Calculated properties

(01-1)-oriented C18H36La2O18S6 surface (space group P-1), H (out of CH2) termination above H (out of H2S), half a layer of H, HS (out of H2S), O, CH (out of CH2) and CO, from the bulk band edges by r2SCAN+rVV10 → ionization potential 5.46 eV
(02-21)-oriented Sr4RhO6 surface (space group R-3c), O termination above O, Sr2O (out of Sr2O2) and O, from the bulk band edges by DFT-HSE06 → ionization potential 4.88 eV
(111)-oriented diamond-cubic Ge surface (space group Fd-3m), Ge termination above Ge, from the bulk band edges by DFT-HSE06 → ionization potential 4.87 eV [lab value: ionisation energy 4.79 eV (single crystal, (111) face, freshly cleaved surface, threshold equal to work function)]
(100)-oriented YAlS3 surface (space group Pnma), 2 S termination above Y, from the bulk band edges by DFT-r2SCAN → ionization potential 6.35 eV
(11-20)-oriented La3Mn2Sb3O14 surface (space group R-3m), half a layer of La2Sb2 termination above 2 O, from the bulk band edges by r2SCAN+U → ionization potential 3.71 eV
Ni(VO)2(PO4)2 (space group P21/c), (10-1) surface, ending in V over 2 O, from the bulk band edges by DFT-HSE06 → ionization potential 6.99 eV
(103)-oriented Ag3InAl2Se6 surface (space group I-4), 3 Se termination above In2Al, from the bulk band edges by r2SCAN+rVV10 → ionization potential 5.93 eV
(001)-oriented Ge7Si25 surface (space group P1), GeSi3 termination above GeSi3 and 4 Si, from the bulk band edges by DFT-r2SCAN → ionization potential 4.98 eV
tetragonal YNbO4 (space group I41/a), (001) surface, ending in 2 O over YNb, from the bulk band edges by DFT-r2SCAN → ionization potential 7.72 eV
Hg2ZnS3 (space group Cmc21), (110) surface, ending in HgZnS over S, from the bulk band edges by DFT-r2SCAN → ionization potential 5.85 eV
(11-1)-oriented Ag2Ga2Te3S surface (space group C2), Ag termination above Te, from the bulk band edges by r2SCAN+rVV10 → ionization potential 5.27 eV
(011)-oriented MnGe2F6 surface (space group P21/c), half a layer of F termination above Ge, half a layer of F and GeF, from the bulk band edges by DFT-HSE06 → ionization potential 7.27 eV
CdI2-type TiCl2 (space group P-3m1), (11-21) surface, ending in half a plane of Cl over half a plane of Ti, half a plane of Cl and Cl, from the bulk band edges by DFT-HSE06 → ionization potential 5.09 eV
Ba2VSi2O8 (space group P4bm), (110) surface, ending in Ba over 2 O, from the bulk band edges by DFT-HSE06 → ionization potential 4.42 eV
(100)-oriented GaAlSb2 surface (space group P-4m2), GaSb termination above AlSb, from the bulk band edges by r2SCAN+rVV10 → ionization potential 4.88 eV
(100)-oriented Cs2SrV4O12 surface (space group P4/mmm), half a layer of CsSr termination above 4 O, from the bulk band edges by DFT-HSE06 → ionization potential 5.57 eV
(110)-oriented Gd2Ru2O7 surface (space group Fd-3m), half a layer of GdRu termination above 2 O, from the bulk band edges by DFT-r2SCAN → ionization potential 4.26 eV
Ba6Te2Se3S (space group C2/m), (11-2) surface, ending in Ba6Te2Se3S over Ba6Te2Se3S, from the bulk band edges by r2SCAN+rVV10 → ionization potential 4.48 eV
(001)-oriented MgFeCrO4 surface (space group Imma), half a layer of Mg termination above 2 O, from the bulk band edges by DFT-HSE06 → ionization potential 5.82 eV
(110)-oriented monoclinic ZnSiO3 pyroxene surface, O termination above Zn, from the bulk band edges by DFT-r2SCAN → ionization potential 8.30 eV
(011)-oriented La2Ni2O5 surface (space group C2/c), O termination above 2 O, from the bulk band edges by DFT-HSE06 → ionization potential 5.60 eV
(10-14)-oriented PbSnTe2 surface (space group R3m), Pb termination above Te, from the bulk band edges by DFT-HSE06 → ionization potential 4.50 eV
open-framework Si (Si24) (space group Cmcm), (011) surface plane, Si termination above Si and Si, from the bulk band edges by DFT-HSE06 → ionization potential 4.94 eV [lab value: Si (Fd-3m): ionisation energy 5.15 eV (photoelectric threshold)]
TbAl3Cl12 (space group P3112), (10-12) surface, ending in Cl over 2 Cl, from the bulk band edges by r2SCAN+rVV10 (remark: 4f levels left out) → ionization potential 8.41 eV
(100)-oriented BaGd2O4 surface (space group Fd-3m), half a layer of Ba termination above 2 O, from the bulk band edges by DFT-r2SCAN → ionization potential 4.10 eV
SeS (space group P1), (001) surface, ending in half a plane of Se over Se, S and Se, from the bulk band edges by DFT-HSE06 → ionization potential 5.61 eV
(1-10)-oriented AgP15 surface (space group P-1), P termination above 2 P, 2 P, P and P, from the bulk band edges by DFT-HSE06 → ionization potential 5.73 eV
(20-1)-oriented Sr2Co(BO3)2 surface (space group C2/m), O termination above B, from the bulk band edges by r2SCAN+U → ionization potential 5.69 eV
(001)-oriented CaBiS2F surface (space group P4/nmm), S termination above Bi, from the bulk band edges by DFT-HSE06 → ionization potential 5.27 eV
La(H2PO2)3·H2O (space group P-1), (01-1) surface, ending in H over H, 2 H, P and O, from the bulk band edges by DFT-HSE06 → ionization potential 7.20 eV
C7H12Li2O11S (space group P-1), (1-10) surface, ending in Li over O and H, from the bulk band edges by r2SCAN+rVV10 → ionization potential 5.40 eV
(110)-oriented Hg2GeSiP4 surface (space group I-4), P termination above HgSi, from the bulk band edges by DFT-HSE06 → ionization potential 5.49 eV